{"formula": "CdI2-type MgI2", "sg": "P-3m1", "case": "+1.2% biaxial strain in the (0001) plane", "xc": "vdW-DF2", "lowest ω_opt(Γ) (< 0 if imaginary) [1/cm]": 61.47}
{"formula": "AlGaIn₂O₆", "sg": "Cm, No. 8", "xc": "MACE-MPA-0 (machine-learned potential)", "lowest ω_opt(Γ) (< 0 if imaginary) [1/cm]": 75.29}
{"formula": "VCuAsO₆", "sg": "Cc, No. 9", "xc": "SevenNet-l3i5 (machine-learned potential)", "lowest ω_opt(Γ) (< 0 if imaginary) [1/cm]": 71.04}
{"formula": "TiS", "sg": "P-6m2", "case": "-2% uniaxial strain along [0001]", "xc": "PBEsol", "lowest ω_opt(Γ) (< 0 if imaginary) [1/cm]": 362.6}